Calculated properties

Compound	System	Functional	Remark	Result
otherwise clean Si(001)-2×1	reaction SiHCl* → SiCl* + H* (decomposition of an adsorbed fragment; the group's H moves to a surface Si atom that is two bonds from its site) bridging the two atoms of one dimer (Si and Si), 2.36 nm² cell	transition-state theory on r2SCAN+rVV10	this method missed its lab check on barriers; the path was followed in a higher electronic state	log₁₀ of the first-order rate constant for barrier crossing at 400 °C, in s⁻¹ 6.2; log₁₀ of the first-order rate constant for barrier crossing at 600 °C, in s⁻¹ 7.8; log₁₀ of the first-order rate constant for barrier crossing at 800 °C, in s⁻¹ 8.8; log₁₀ of the first-order rate constant for barrier crossing at 1000 °C, in s⁻¹ 9.5
α-cristobalite SiO2(101) with 4.9 single silanols per nm²	etch step (*O)2(*S)SiF + HF(g) + H2O(g) → (*O)2SiF2 + *SH + H2O(g) (HF breaking the Si-S back bond, with H2O as the proton's relay; S in place of one of the site's O neighbours), 1.63 nm² cell	transition-state theory on HSE06-D3(BJ)//r2SCAN+rVV10 with a ωB97M-V cluster correction	r2SCAN+rVV10 missed its lab check on barriers; the products lie above the transition state	log base 10 of the per-second reaction rate constant of the adsorbed species at 25 °C -5.8; log base 10 of the per-second reaction rate constant of the adsorbed species at 250 °C 1.8; log base 10 of the per-second reaction rate constant of the adsorbed species at 600 °C 5.9